DFT results

crystal; space group; system; theory; result
lanthanum metaborate; C2/c; -; DFT-r2SCAN; "lattice thermal conductivity in its best direction at 300 K by the Boltzmann equation in r2SCAN 10.24 W/(m K); free path beyond which half of the heat is carried at 300 K by the Boltzmann equation in r2SCAN 13.6 nm; mean lattice thermal conductivity with one isotope of each element at 300 K by the Boltzmann equation in r2SCAN 5.77 W/(m K); share of the heat-carrying phonons' scattering that is by four-phonon collisions at 300 K by the Boltzmann equation in r2SCAN 13 %"
samarium oxysulfide; P-3m1; temperature: 300; DFT-r2SCAN; "lattice thermal conductivity in its best direction at 300 K by the Boltzmann equation in r2SCAN 16.10 W/(m K); mean lattice thermal conductivity with one isotope of each element at 300 K by the Boltzmann equation in r2SCAN 15.14 W/(m K); share of the heat-carrying phonons' scattering that is by four-phonon collisions at 300 K by the Boltzmann equation in r2SCAN 4 %; free path beyond which half of the heat is carried at 300 K by the Boltzmann equation in r2SCAN 70.2 nm"
RbAlSi2O6; C2221; temperature: 300; DFT-r2SCAN; "lattice thermal conductivity in its best direction at 300 K by the Boltzmann equation in r2SCAN 1.77 W/(m K); lattice thermal conductivity in its worst direction at 300 K by the Boltzmann equation in r2SCAN 1.20 W/(m K); ratio of the best direction's lattice thermal conductivity to the worst's at 300 K by the Boltzmann equation in r2SCAN 1.48; mean width of the phonons, as a share of their frequency, at 300 K by the Boltzmann equation in r2SCAN 6.2 %; share of the lattice thermal conductivity that is tunnelling between modes at 300 K by the Boltzmann equation in r2SCAN 41 %; share of the heat-carrying phonons' scattering that is by four-phonon collisions at 300 K by the Boltzmann equation in r2SCAN 26 %"
CuBe2BS4; P-421m; temperature: 300; DFT-r2SCAN; "lattice thermal conductivity in its best direction at 300 K by the Boltzmann equation in r2SCAN 14.75 W/(m K); mean lattice thermal conductivity with one isotope of each element at 300 K by the Boltzmann equation in r2SCAN 14.71 W/(m K); share of the heat-carrying phonons' scattering that is by four-phonon collisions at 300 K by the Boltzmann equation in r2SCAN 5 %; free path beyond which half of the heat is carried at 300 K by the Boltzmann equation in r2SCAN 243.9 nm"
SrZn2As2; P-3m1; temperature: 300, grain: 50; r²SCAN+rVV10; "lattice thermal conductivity in its best direction at 300 K by the Boltzmann equation in r2SCAN 6.64 W/(m K); lattice thermal conductivity in its worst direction at 300 K by the Boltzmann equation in r2SCAN 3.71 W/(m K); ratio of the best direction's lattice thermal conductivity to the worst's at 300 K by the Boltzmann equation in r2SCAN 1.79; mean lattice thermal conductivity with one isotope of each element at 300 K by the Boltzmann equation in r2SCAN 5.72 W/(m K); mean width of the phonons, as a share of their frequency, at 300 K by the Boltzmann equation in r2SCAN 1.9 %; share of the lattice thermal conductivity that is tunnelling between modes at 300 K by the Boltzmann equation in r2SCAN 2 %"
CeHgN2; R-3m; temperature: 300; DFT-r2SCAN; "lattice thermal conductivity in its best direction at 300 K by the Boltzmann equation in r2SCAN 28.53 W/(m K); lattice thermal conductivity in its worst direction at 300 K by the Boltzmann equation in r2SCAN 15.04 W/(m K); ratio of the best direction's lattice thermal conductivity to the worst's at 300 K by the Boltzmann equation in r2SCAN 1.90; mean lattice thermal conductivity with one isotope of each element at 300 K by the Boltzmann equation in r2SCAN 19.77 W/(m K); mean width of the phonons, as a share of their frequency, at 300 K by the Boltzmann equation in r2SCAN 2.1 %; share of the lattice thermal conductivity that is tunnelling between modes at 300 K by the Boltzmann equation in r2SCAN 1 %"
cesium platinum iodide; Fm-3m; temperature: 300; r²SCAN+rVV10; "lattice thermal conductivity in its best direction at 300 K by the Boltzmann equation in r2SCAN 0.35 W/(m K); lattice thermal conductivity in its worst direction at 300 K by the Boltzmann equation in r2SCAN 0.35 W/(m K); ratio of the best direction's lattice thermal conductivity to the worst's at 300 K by the Boltzmann equation in r2SCAN 1.00; mean lattice thermal conductivity with one isotope of each element at 300 K by the Boltzmann equation in r2SCAN 0.35 W/(m K); mean width of the phonons, as a share of their frequency, in r2SCAN with dispersion forces at 300 K 5.8 %; share of the lattice thermal conductivity that is tunnelling between modes in r2SCAN with dispersion forces at 300 K 16 %"
Ce2N2S; P-3m1; temperature: 300; DFT-r2SCAN; "lattice thermal conductivity in its best direction at 300 K by the Boltzmann equation in r2SCAN 16.49 W/(m K); lattice thermal conductivity in its worst direction at 300 K by the Boltzmann equation in r2SCAN 10.46 W/(m K); ratio of the best direction's lattice thermal conductivity to the worst's at 300 K by the Boltzmann equation in r2SCAN 1.58; mean lattice thermal conductivity with one isotope of each element at 300 K by the Boltzmann equation in r2SCAN 14.53 W/(m K); mean width of the phonons, as a share of their frequency, at 300 K by the Boltzmann equation in r2SCAN 1.3 %; share of the lattice thermal conductivity that is tunnelling between modes at 300 K by the Boltzmann equation in r2SCAN 1 %"
Ba2As3P4Br; P21/m; temperature: 300; r²SCAN+rVV10; "lattice thermal conductivity in its best direction at 300 K by the Boltzmann equation in r2SCAN 0.65 W/(m K); lattice thermal conductivity in its worst direction at 300 K by the Boltzmann equation in r2SCAN 0.43 W/(m K); ratio of the best direction's lattice thermal conductivity to the worst's at 300 K by the Boltzmann equation in r2SCAN 1.52; mean lattice thermal conductivity with one isotope of each element at 300 K by the Boltzmann equation in r2SCAN 0.52 W/(m K); mean width of the phonons, as a share of their frequency, in r2SCAN with dispersion forces at 300 K 4.6 %; share of the lattice thermal conductivity that is tunnelling between modes in r2SCAN with dispersion forces at 300 K 26 %"
PbGa2O4; Ama2; temperature: 300; DFT-r2SCAN; "lattice thermal conductivity in its best direction at 300 K by the Boltzmann equation in r2SCAN 1.30 W/(m K); lattice thermal conductivity in its worst direction at 300 K by the Boltzmann equation in r2SCAN 1.20 W/(m K); ratio of the best direction's lattice thermal conductivity to the worst's at 300 K by the Boltzmann equation in r2SCAN 1.08; mean lattice thermal conductivity with one isotope of each element at 300 K by the Boltzmann equation in r2SCAN 1.24 W/(m K); mean width of the phonons, as a share of their frequency, in r2SCAN at 300 K 5.0 %; share of the lattice thermal conductivity that is tunnelling between modes in r2SCAN at 300 K 26 %"
SrCuAs; P63/mmc; temperature: 300; DFT-r2SCAN; "lattice thermal conductivity in its best direction at 300 K by the Boltzmann equation in r2SCAN 6.06 W/(m K); lattice thermal conductivity in its worst direction at 300 K by the Boltzmann equation in r2SCAN 4.15 W/(m K); ratio of the best direction's lattice thermal conductivity to the worst's at 300 K by the Boltzmann equation in r2SCAN 1.46; mean lattice thermal conductivity with one isotope of each element at 300 K by the Boltzmann equation in r2SCAN 5.47 W/(m K); mean width of the phonons, as a share of their frequency, in r2SCAN at 300 K 1.5 %; share of the lattice thermal conductivity that is tunnelling between modes at 300 K by the Boltzmann equation in r2SCAN 2 %"
lanthanum oxytelluride; I4/mmm; temperature: 300; DFT-r2SCAN; "lattice thermal conductivity in its best direction at 300 K by the Boltzmann equation in r2SCAN 9.78 W/(m K); lattice thermal conductivity in r2SCAN at 300 K in the worst direction 4.21 W/(m K); ratio of the lattice thermal conductivity in r2SCAN at 300 K in the best direction to that in the worst 2.3; mean lattice thermal conductivity with one isotope of each element at 300 K by the Boltzmann equation in r2SCAN 8.08 W/(m K); mean width of the phonons, as a share of their frequency, in r2SCAN at 300 K 1.6 %; share of the heat-carrying phonons' scattering that is by four-phonon collisions at 300 K by the Boltzmann equation in r2SCAN 12 %"
SrMg2As2; P-3m1; temperature: 300, grain: 50; DFT-r2SCAN; "lattice thermal conductivity in its best direction at 300 K by the Boltzmann equation in r2SCAN 8.36 W/(m K); mean lattice thermal conductivity with one isotope of each element at 300 K by the Boltzmann equation in r2SCAN 8.31 W/(m K); share of the heat-carrying phonons' scattering that is by four-phonon collisions at 300 K by the Boltzmann equation in r2SCAN 8 %; free path beyond which half of the heat is carried at 300 K by the Boltzmann equation in r2SCAN 37.7 nm; share of the lattice thermal conductivity in r2SCAN at 300 K that is left in grains of 50 nm 53 %"
KNaTa2S4; P-3m1; temperature: 300; DFT-r2SCAN; "lattice thermal conductivity in its best direction at 300 K by the Boltzmann equation in r2SCAN 23.37 W/(m K); lattice thermal conductivity in r2SCAN at 300 K in the worst direction 3.55 W/(m K); ratio of the lattice thermal conductivity in r2SCAN at 300 K in the best direction to that in the worst 6.6; mean lattice thermal conductivity with one isotope of each element at 300 K by the Boltzmann equation in r2SCAN 16.97 W/(m K); mean width of the phonons, as a share of their frequency, in r2SCAN at 300 K 0.7 %; share of the lattice thermal conductivity that is tunnelling between modes at 300 K by the Boltzmann equation in r2SCAN 0.0 %"
Cs2CuP; Cmcm; temperature: 300; DFT-r2SCAN; "lattice thermal conductivity in its best direction at 300 K by the Boltzmann equation in r2SCAN 0.74 W/(m K); lattice thermal conductivity in its worst direction at 300 K by the Boltzmann equation in r2SCAN 0.54 W/(m K); ratio of the best direction's lattice thermal conductivity to the worst's at 300 K by the Boltzmann equation in r2SCAN 1.38; mean lattice thermal conductivity with one isotope of each element at 300 K by the Boltzmann equation in r2SCAN 0.61 W/(m K); mean width of the phonons, as a share of their frequency, in r2SCAN at 300 K 6.6 %; share of the lattice thermal conductivity that is tunnelling between modes in r2SCAN at 300 K 22 %"
Ca3Zn3W2O12; Ia-3d; temperature: 300; DFT-r2SCAN; "lattice thermal conductivity in its best direction at 300 K by the Boltzmann equation in r2SCAN 2.34 W/(m K); mean lattice thermal conductivity with one isotope of each element at 300 K by the Boltzmann equation in r2SCAN 2.36 W/(m K); share of the heat-carrying phonons' scattering that is by four-phonon collisions at 300 K by the Boltzmann equation in r2SCAN 6 %; free path beyond which half of the heat is carried at 300 K by the Boltzmann equation in r2SCAN 42.3 nm; lattice thermal conductivity along a at 300 K by the Boltzmann equation in r2SCAN 2.34 W/(m K); lattice thermal conductivity along b at 300 K by the Boltzmann equation in r2SCAN 2.34 W/(m K)"